Computed values

We ran harmonic transition-state theory on rev-vdW-DF2 on the dissociation of adsorbed N$_{2}$H$_{4}$ into adsorbed NH$_{2}$NH and H on CO-precovered Mo(110) (12.5 CO per nm²) (slab area 1.12 × 10⁻¹⁴ cm² per cell) (remark: this method missed its lab check on clean surfaces' barriers; any barrier to entering the layer is left out) and found that its log10 of the reaction probability per collision from the gas (300 °C, if the layer doesn't block it) is -1.3.
When the reaction HCOOH* → HCOO* + H* on Ru(0001) precovered with 4.9 C2H5 per nm² (1.02 nm² cell) is calculated with harmonic transition-state theory on RPBE//rev-vdW-DF2 (remark: the layer has a lower arrangement that the search missed; the search may have missed a lower arrangement of the layer; any barrier to entering the layer is left out), the log10 of the reaction probability per collision from the gas (300 °C, if the layer doesn't block it) is -10.4.
When the reaction Rh(acac)(cod)* → Rh(cod)* + acac* on Rh(111) precovered with 11.4 Al per nm² (1.57 nm² cell, acac: acetylacetonate, cod: 1,5-cyclooctadiene) is calculated with harmonic transition-state theory on r2SCAN+rVV10//rev-vdW-DF2 (remark: the same calculation in rev-vdW-DF2 missed its lab check on clean surfaces' barriers; the layer has a lower arrangement that the search missed; the search may have missed a lower arrangement of the layer; the slab's lower magnetic state isn't used; may be too fast, as any rise to the separated fragments isn't counted), the log10 of the reaction probability per collision from the gas (300 °C) is 0.0.
We ran harmonic transition-state theory on optB88-vdW//rev-vdW-DF2 on the reaction Al(N(CH3)2)3* → Al(N(CH3)2)2* + N(CH3)2* on Al/Ni-terminated NiAl(110) precovered with 3.0 (EtCp) per nm² (slab area 1.64 × 10⁻¹⁴ cm² per cell) (remark: the same calculation in rev-vdW-DF2 missed its lab check on clean surfaces' barriers; the layer rearranges into a higher form than its reference, and a lower one may exist; may be too fast, as any rise to the separated fragments isn't counted) and found that its log10 of the reaction probability per collision from the gas (300 °C, if the layer doesn't block it) is -17.7.
We ran harmonic transition-state theory on optB88-vdW//rev-vdW-DF2 on the elementary step Al(CH$_{3}$)$_{2}$Cl* → Al(CH$_{3}$)Cl* + CH$_{3}$* over the Al termination of Al$_{3}$Ta(110) in the presence of preadsorbed bromine (7.2 atoms/nm²) (slab area 1.4 × 10⁻¹⁴ cm² per cell) (remark: the same calculation in rev-vdW-DF2 missed its lab check on clean surfaces' barriers; the barrier may be far too high, as the path may not begin at the reactant's lowest pose; the surface itself rearranges; counts from the reactant's rearranged layer; the top may be too high, as its layer is in a higher form than the reactant's; may include a further rebuilding of the surface; may be too fast, as any rise to the separated fragments isn't counted) and found that its log10 of the reaction probability per collision from the gas (300 °C, if the layer doesn't block it) is -11.7.
We ran harmonic transition-state theory on r2SCAN+rVV10//rev-vdW-DF2 on the reaction SiH3N(CH3)2* → N(CH3)2* + SiH3* on Ni-terminated δ-Ni2Si(100) (axes b < a < c) precovered with 3.8 N(CH3)2 per nm² (slab area 1.05 × 10⁻¹⁴ cm² per cell) (remark: the same calculation in rev-vdW-DF2 missed its lab check on clean surfaces' barriers; the barrier may be too high, as the path starts above the reactants' lowest state; may include the slab's own magnetism; the layer rearranges into a higher form than its reference, and a lower one may exist; may be too fast, as any rise to the separated fragments isn't counted) and found that its log10 of the reaction probability per collision from the gas (300 °C, if the layer doesn't block it) is -7.6.
We ran harmonic transition-state theory on optB88-vdW//rev-vdW-DF2 on the reaction TiF4* → TiF3* + F* on Al-terminated γ-TiAl(110) precovered with 8.8 CH3 per nm² (slab area 1.37 × 10⁻¹⁴ cm² per cell) (remark: the same calculation in rev-vdW-DF2 missed its lab check on clean surfaces' barriers; the layer has a lower arrangement that the search missed; the barrier may be too high, as the path starts above the reactants' lowest state; the surface itself rearranges; the layer rearranges into a higher form than its reference, and a lower one may exist; the search may have missed a lower arrangement of the layer; may include a further rebuilding of the surface; the layer is metastable; any barrier to entering the layer is left out; may be too fast, as any rise to the separated fragments isn't counted) and found that its log10 of the reaction probability per collision from the gas (300 °C, if the layer doesn't block it) is -2.6.
When Si$_{2}$H$_{6}$(ads) → SiH$_{3}$SiH$_{2}$(ads) + H(ads) on Si-terminated CoSi$_{2}$(111) at a Cp precoverage of 4.0 nm⁻² (slab area 1.49 × 10⁻¹⁴ cm² per cell) is calculated with harmonic transition-state theory on RPBE//rev-vdW-DF2 (remark: the layer has a lower arrangement that the search missed), the log10 of the reaction probability per collision from the gas (300 °C, if the layer doesn't block it) is -21.6.
When the reaction CH3CH2OH* → CH2CH2OH* + H* on Ir(111) precovered with 1.9 hfac per nm² (1.61 nm² cell, hfac: hexafluoroacetylacetonate) is calculated with harmonic transition-state theory on RPBE//rev-vdW-DF2 (remark: any barrier to entering the layer is left out), the log10 of the reaction probability per collision from the gas (300 °C, if the layer doesn't block it) is -15.9.
When the reaction Si2H6* → 2 SiH3* on Si-terminated tetragonal MoSi2(112) precovered with 6.5 Br per nm² (1.24 nm² cell) is calculated with harmonic transition-state theory on RPBE//rev-vdW-DF2 (remark: the layer has a lower arrangement that the search missed; the surface itself rearranges; DFT didn't follow the whole path), the log10 of the reaction probability per collision from the gas (300 °C, if the layer doesn't block it) is -32.1.
When Al(CH$_{3}$)$_{2}$Cl(ads) → Al(CH$_{3}$)$_{2}$(ads) + Cl(ads) on Al$_{3}$Ti(110) (Al termination, I precoverage 6.4 nm⁻²) (slab area 1.4 × 10⁻¹⁴ cm² per cell) is calculated with harmonic transition-state theory on rev-vdW-DF2 (remark: this method missed its lab check on clean surfaces' barriers; the layer has a lower arrangement that the search missed; the saddle has no imaginary mode on a rigid slab; the surface itself rearranges; counts from the reactant's rearranged layer; the top may be too high, as its layer is in a higher form than the reactant's; may be too fast, as any rise to the separated fragments isn't counted), the log10 of the reaction probability per collision from the gas (300 °C, if the layer doesn't block it) is -8.2.
We ran harmonic transition-state theory on RPBE//rev-vdW-DF2 on the reaction SiCl4* → SiCl3* + Cl* on Ni/Si-terminated NiSi(111) precovered with 1.3 iPr-amd per nm² (1.54 nm² cell, iPr-amd: N,N'-diisopropylacetamidinate) (remark: DFT didn't follow the whole path; may be too fast, as any rise to the separated fragments isn't counted) and found that its log10 of the reaction probability per collision from the gas (300 °C, if the layer doesn't block it) is -19.1.